First-principles data

| Formula | System | Theory | Remark | Result |
|---|---|---|---|---|
| dissociation of adsorbed C<sub>2</sub>H<sub>4</sub> into adsorbed CH<sub>2</sub>CH and H on Ir(111) | - | rev-vdW-DF2 | not checked against measurements | surface reaction energy ΔE, each adsorbate in its own cell -0.17 eV |
| Mo native oxide, modeled as a-MoO<sub>3</sub> with 4.1 OH/nm² | reaction MoO2Cl2 → MoO2Cl* + Cl*, surface cell area 1.46 nm² | HSE06-D3(BJ)//r²SCAN+rVV10 | not checked against measurements; one patch of a glass that a learned potential made; the product isn't quite the equation's | reaction energy with the products still adsorbed, referenced to the separated reactants -0.40 eV |
| amorphous TiO<sub>2</sub> surface with an OH density of 4.1 nm⁻² | reaction C5H7O2* + H* → Hacac at a full inhibitor layer of acetylacetone (enol) (bound by Hacac + OH* → C5H7O2* + H2O; 2.0 per nm²), surface cell area 1.46 nm² | HSE06-D3(BJ)//r²SCAN+rVV10 | r2SCAN+rVV10 missed its lab check on layers' densities and losses; one patch of a glass that a learned potential made | reaction energy to the adsorbed products 0.27 eV; E<sub>rxn</sub>, separated final state 1.90 eV; desorption energy of the gaseous by-product 1.63 eV |
| reaction Rh(EtCp)* → Rh(cyclo[C(CHCH3)CHCHCHCH])* + H* on Rh(211) | - | rev-vdW-DF2 | this method puts whole depositions too far uphill | surface reaction energy ΔE, each adsorbate in its own cell -0.35 eV |
| amorphous SiO<sub>2</sub> surface with an OH density of 4.1 nm⁻² | reaction C5H15N2Si* + H* → CH4 + C4H12N2Si* at a full inhibitor layer of tris(dimethylamino)(methyl)silane (bound by SiMe(NMe2)3 + H* → SiC5H15N2* + C2H7N; 1.4 per nm²), surface cell area 1.45 nm² | rev-vdW-DF2//r²SCAN+rVV10 | r2SCAN+rVV10 missed its lab check on layers' densities and losses; one patch of a glass that a learned potential made; the slab has a lower form | reaction energy to the adsorbed products -0.27 eV; E<sub>rxn</sub>, separated final state -0.11 eV; desorption energy of the gaseous by-product 0.15 eV |
| bond cleavage in adsorbed SiF<sub>3</sub>N(CH<sub>3</sub>)<sub>2</sub> yielding SiF<sub>2</sub>N(CH<sub>3</sub>)<sub>2</sub>* + F* on the Mo/Si termination of tetragonal MoSi<sub>2</sub>(110) | - | RPBE//rev-vdW-DF2 | not checked against measurements | surface reaction energy ΔE, each adsorbate in its own cell -0.40 eV |
| reaction Ru(Me-amd)2(CO)2* → Ru(CH3NC(CH3)NCH2)(Me-amd)(CO)2* + H* on Al-terminated RuAl(100) | Me-amd: N,N'-dimethylacetamidinate | optB88-vdW//rev-vdW-DF2 | this method puts whole depositions too far uphill | surface reaction energy ΔE, each adsorbate in its own cell -1.97 eV |
| CH* + O* → OH* + C* on the Cu(111) surface | - | rev-vdW-DF2 | not checked against measurements | surface reaction energy ΔE, each adsorbate in its own cell 0.68 eV |
| amorphous Ta<sub>2</sub>O<sub>5</sub> surface with an OH density of 4.7 nm⁻² | reaction [C2H5O]* + HfCl4 → Cl* + [C2H5O]HfCl3 at a full inhibitor layer of ethanol (bound by EtOH + OH* → C2H5O* + H2O; 4.7 per nm²), surface cell area 1.27 nm² | HSE06-D3(BJ)//r²SCAN+rVV10 | not checked against measurements; one patch of a glass that a learned potential made; the slab has a lower form | ΔE<sub>rxn</sub> (separated reactants → separated products) 0.05 eV |
| bare W(110) surface | reaction [C4H10O3P]H* + Mo(NtBu)2(NMe2)2 → [C4H10O3P]Mo(NtBu)2(NMe2)* + HNMe2 (Mo(NtBu)2(NMe2)2 = bis(tert-butylimido)bis(dimethylamido)molybdenum) at a full inhibitor layer of butylphosphonic acid (bound by BuPO3H2 → PC4H10O3* + ½ H2; 5.4 per nm²), less one molecule per cell,, surface cell area 1.48 nm² | rev-vdW-DF2//r²SCAN+rVV10 | not checked against measurements; a product has no bond to the surface, and might desorb; other bonds change too; the reference layer relaxed to a lower form | ΔE<sub>rxn</sub> (separated reactants → separated products) 0.54 eV |
| amorphous Si<sub>3</sub>N<sub>4</sub> film surface with NH<sub>2</sub> and NH site densities of 4.3 and 4.3 nm⁻², respectively | reaction N-H* + Mo(NMe2)4 → N-Mo(NMe2)3* + HNMe2 (Mo(NMe2)4 = tetrakis(dimethylamido)molybdenum) at a full inhibitor layer of acetic acid (bound by AcOH + NH2* → C2H3O2* + NH3; 4.3 per nm²), surface cell area 1.16 nm² | rev-vdW-DF2//r²SCAN+rVV10 | not checked against measurements; its edge-sharing tetrahedra may be unusually reactive; its electronic state is in doubt; one patch of a glass that a learned potential made; the slab has a lower form | reaction energy with the products still adsorbed, referenced to the separated reactants 0.98 eV; ΔE<sub>rxn</sub> (separated reactants → separated products) 0.71 eV |
| bare Ru(0001) surface | reaction Hf(NMe2)4 → C8H23HfN4* + H* (by C-H scission; Hf(NMe2)4 = tetrakis(dimethylamido)hafnium) at a full inhibitor layer of diethyl sulfide (bound by Et2S → C2H5S* + C2H5*; 2.5 per nm²), less one molecule per cell,, surface cell area 1.57 nm² | optB88-vdW//r²SCAN+rVV10 | not checked against measurements; no path to this product was searched; the inhibitors move aside, over an unknown barrier | reaction energy with the products still adsorbed, referenced to the separated reactants -1.61 eV |
| CCNH<sub>2</sub>(a) → CNH<sub>2</sub>(a) + C(a) on the cobalt (0001) surface | - | rev-vdW-DF2 | not checked against measurements | surface reaction energy ΔE, each adsorbate in its own cell 0.13 eV |
| Pt(CH<sub>2</sub>)(CH<sub>3</sub>)* → Pt(CH<sub>3</sub>)* + CH<sub>2</sub>* on Si-terminated PtSi(011) (lattice parameters b < a < c) | - | RPBE//rev-vdW-DF2 | this method puts whole depositions too far uphill | surface reaction energy ΔE, each adsorbate in its own cell -0.03 eV |
| reaction Ta(N(CH3)2)4(NH2)* → Ta(N(CH3)2)4(NH)* + H* on N-terminated ε-TaN(10-11) | - | r²SCAN+rVV10//rev-vdW-DF2 | this method puts whole depositions too far uphill | surface reaction energy ΔE, each adsorbate in its own cell -1.60 eV |
| Si<sub>3</sub>H<sub>8</sub>* → SiH<sub>3</sub>SiH<sub>2</sub>SiH<sub>2</sub>* + H* on Si-precovered Ni/Si-terminated NiSi(111) (2.6 Si/nm²) | supercell area of 1.16 nm² | RPBE//rev-vdW-DF2 | not checked against measurements | surface reaction energy ΔE, each adsorbate in its own cell -0.80 eV |
| reaction MoO2(acac)2* → MoO2(acac)* + acac* on Mo(111) | acac: acetylacetonate | RPBE//rev-vdW-DF2 | this method puts whole depositions too far uphill | surface reaction energy ΔE, each adsorbate in its own cell -1.12 eV |
| the reaction CH3CH* + O* → CH2CH* + OH* on Pt(111) | - | RPBE//rev-vdW-DF2 | not checked against measurements | surface reaction energy ΔE, each adsorbate in its own cell -0.14 eV |
| reaction C2H2* → 2 CH* on Al-terminated γ-TiAl(110) | - | optB88-vdW//rev-vdW-DF2 | not checked against measurements | surface reaction energy ΔE, each adsorbate in its own cell -0.49 eV |
| clean Ge(001) 2×1 | reaction GaCl3(g) → GaCl2* + Cl* (dissociative adsorption; the two halves go to opposite ends of two neighbouring dimers) at whichever two nearby dimer atoms give the lowest path (bare Ge and bare Ge), 2.56 nm² supercell | rev-vdW-DF2//r²SCAN+rVV10 | not checked against measurements; other bonds change too | reaction energy ΔE, separated reactants → product -2.04 eV |
| otherwise H-covered Si(001)-2×1 with rebonded SB steps | reaction CH3* + H* → CH4(g) (recombinative desorption) at the two atoms of the upper terrace's last dimer (Ge-CH3 and Ge-H), 4.73 nm² cell | rev-vdW-DF2//r²SCAN+rVV10 | not checked against measurements | E<sub>rxn</sub> to fully separated products 0.80 eV; energy change of reaction up to the adsorbed products 0.64 eV; desorption energy of the gaseous product 0.16 eV |
| reaction chd* → cyclo[CH2CHCHCHCHCH]* + H* on N/Ti-terminated TiN(100) | chd: 1,3-cyclohexadiene | RPBE//rev-vdW-DF2 | not checked against measurements | surface reaction energy ΔE, each adsorbate in its own cell 0.31 eV |
| splitting of surface-bound SiHOC(CH<sub>3</sub>)(CHC(CH<sub>3</sub>)(O)) into acac* and SiH* on the Co/Si-terminated (100) facet of CoSi | acac: acetylacetonate | r²SCAN+rVV10//rev-vdW-DF2 | not checked against measurements; the slab's lower magnetic state isn't used | surface reaction energy ΔE, each adsorbate in its own cell 0.43 eV |
| Cl loss from TiCl<sub>2</sub>* to give TiCl* and Cl* on the Si-terminated (210) facet of TiSi (axis convention b < c < a) | - | rev-vdW-DF2 | this method puts whole depositions too far uphill | surface reaction energy ΔE, each adsorbate in its own cell 1.13 eV |